Calculated properties

formula	space group	system	functional	remark	result
cadmoselite (CdSe)	-	Pt-on-Cd substitution (Pt_Cd)	DD-RSH-CAM	-	free-to-bound emission linewidth at 300 K (electron capture in charge state +1) 0.32 eV
amorphous ternary oxide containing gallium and zinc in a mole ratio of 2 to 1	-	Ga atom (bonded to 4 O at 1.79 to 1.89 Å), defect-free, quenched sample 7	LAK on r2SCAN geometries	such values missed their lab check; a learned potential made the glass	⁷¹Ga C_Q -14.3 MHz
beta-Si3N4	-	vanadium-on-Si substitution, charge -2, spin 3/2, about Cs symmetry, nucleus: V with 4 N at 1.98 to 2.00 Å, part of the defect and with the most spin	HSE06	not checked against measurements	quadrupole coupling constant e²qQ/h for ⁵¹V 8.45 MHz; quadrupolar asymmetry parameter η_Q 0.86
the first intermediate in the aqueous oxidation of the Si-H bond of SiH(NH2)2-H (a cluster model of hydrogen-rich nitride or polysilazane) by H2O2	-	3 further explicit waters, etchant at 1 mol/L, multistep oxidation; at this point: adduct	B3LYP-D4/C-PCM	-	Si–H_LG distance (LG: leaving group) 1.475 angstrom; length of the new Si-O bond 1.978 angstrom; new bond–leaving group bond angle 88 °
Mn at the Σ11 (332)[1-10] symmetric tilt grain boundary in bcc Mo	-	substituting for Mo, 4.3 solute atoms per nm²	PBEsol + Landauer transport	the same calculation in r2SCAN missed its lab check on pure metals' clean boundaries; what a magnetic solute adds depends strongly on the functional; the functionals differ on the solute's moment; may not be converged; its magnetic state is unsure	segregation-induced change in GB specific resistance -0.081 fΩ m²; ASR (area-specific resistance) 0.804 fΩ m²; 1 − T̄ (T̄ = mean electron transmission probability) 50.0 %; specific Landauer conductance (per unit area) 0.6222 ×10¹⁵ S/m²
V_O–NH complex near the a-HfO2/monolayer WSe2 interface	-	2.0 Å into the amorphous HfO2 from interface 1	HSE06+D3(BJ)	one site in one model; not checked against measurements	NH-radical binding energy (bound if >0), q = 0 before and after binding 7.51 eV
reaction Ru(EtCp)2* → Ru(EtCp)* + (EtCp)* on Ru(0001) precovered with 3.8 CO per nm²	-	1.59 nm² cell	r2SCAN+rVV10//rev-vdW-DF2	the same calculation in rev-vdW-DF2 missed its lab check on clean surfaces' barriers; the clean surface's value is doubtful; the saddle is mainly another motion than the bond's breaking	ΔΔE_TS (covered − clean, each vs. gas phase) -0.75 eV
β-Ga2O3	C2/m	Au on Ga's site, charge +1, spin 1/2, on the Ga site with 6 O at a mean 2.00 Å, about C1 symmetry, nucleus: Ga with 6 O at 1.91 to 2.19 Å, 3.17 Å from the atom with the most spin	HSE06	the isotropic part lacks core polarization	⁶⁹Ga A-tensor eigenvalue of least magnitude -21.2 MHz; gallium-69 hyperfine parameter along the principal axis of second-strongest coupling -22.0 MHz; largest-magnitude principal value of the ⁶⁹Ga hyperfine tensor -22.0 MHz
GaN(0001) surface with Cl at three-quarter coverage with respect to the top Ga layer	-	one impact of a neutral 15 eV Ar atom, incident along the normal, aimed at a point 0.1 Å from the highest Ga atom, on a line that passes 1.78 Å from Cl 1.8 Å above the top and 1.85 Å from Cl 1.8 Å above the top, slab at 0 K, depths below the host's highest atom, negative above it	r2SCAN molecular dynamics	one trajectory, not a mean	instantaneous penetration depth of the projectile at 46.9 fs -1.93 angstrom; instantaneous penetration depth of the projectile at 63.7 fs -1.52 angstrom; instantaneous penetration depth of the projectile at 142.3 fs -1.93 angstrom; instantaneous penetration depth of the projectile at 206.8 fs -2.56 angstrom; instantaneous penetration depth of the projectile at 293.8 fs -4.22 angstrom; instantaneous penetration depth of the projectile at 344.4 fs -5.50 angstrom
gaseous Ge(SiCl3)Cl3	-	name: trichloro(trichlorosilyl)germane	binary-encounter-Bethe (BEB) theory on G0W0 levels//ωB97X-D3(BJ)	not checked against measurements	electron-impact TICS at 12 eV 0.135 Å²; electron-impact TICS at 15 eV 2.89 Å²; electron-impact TICS at 20 eV 9.27 Å²; electron-impact TICS at 30 eV 17.8 Å²; electron-impact TICS at 50 eV 24.4 Å²; electron-impact TICS at 70 eV 25.3 Å²
Pd(111) with 1.0 F per nm² on its terrace	-	etch step *Pd + *F → PdF(g) (the Pd is an adatom, and takes F from the terrace), 1.05 nm² cell	rev-vdW-DF2//r2SCAN+rVV10	not checked against measurements; a higher saddle may lie on the way; its electronic state is in doubt	forward activation energy 0.05 eV; barrier for the reverse step, starting from the adsorbed products 0.26 eV
antipolar orthorhombic (Pbca) ZrO2 with Ce on 12.5% of the cation sites	-	clamped to the polar phase's (111) plane at -2% biaxial strain, in its own lowest orientation, one quasi-random Zr28Ce4O64 cell	HSE06 on r2SCAN+rVV10 geometries	not checked against measurements	calculated electronic band gap (counting any defect levels) 4.1 eV
m-HfO2	-	Ca-Ta pair (Ca_Hf–Ta_Hf), in its lowest form at each charge	HSE06	the supercell may bias an open shell's anisotropy; not checked against measurements	change in charged-state formation energy at E_F = VBM, q = -2, hydrostatic ΔV/V = -1.5% 142 meV; change in charged-state formation energy at E_F = VBM, q = -2, hydrostatic ΔV/V = +1.5% -118 meV; ΔE_form (-2% biaxial strain, (001) plane, q = -2, E_F at VBM) 402 meV; ΔE_form (+2% biaxial strain, (001) plane, q = -2, E_F at VBM) -342 meV; strain-induced shift in formation energy for charge state q = -2 with E_F at the valence band maximum, uniaxial stress along [100], ε = -1% 120 meV; strain-induced shift in formation energy for charge state q = -2 with E_F at the valence band maximum, uniaxial stress along [100], ε = +1% -122 meV
reaction 2 Co(acac)2(g) + 7 SiCl4(g) → Co2Si(s) + 6 SiCl2(g) + 6 C2H2(g) + 8 CO(g) + 16 HCl(g)	-	acac: acetylacetonate	ωB97M(2) with measured sublimation enthalpies and rev-vdW-DF2's formation energy of the solid	the same calculation in ωB97M-V missed its lab check	ΔH(298 K) of reaction 41.73 eV
Cr interstitial in hydrogenated amorphous silicon nitride (a-SiN:H, 20 at.% H)	-	charge 0, mean over cells' lowest sites	r2SCAN	this method missed its lab check; the glass is a bond-switching model; the guest binds to a flaw of the glass in some cells	minimum interatomic distance to Cr 1.76 angstrom
amorphous Ga-Zn oxide (Ga:Zn = 1:2)	-	O atom (bonded to 1 Ga and 2 Zn; 3.68 Å from the defect) at an O vacancy (charge 0; the missing O was bonded to 1 Ga and 3 Zn; nearest metals Zn at 1.4 Å, Ga at 1.7 Å, Zn at 2.5 Å, Zn at 2.7 Å and Zn at 2.8 Å)	HSE06 on r2SCAN geometries	such values missed their lab check; a learned potential made the glass	¹⁷O quadrupole coupling constant (C_Q) 4.81 MHz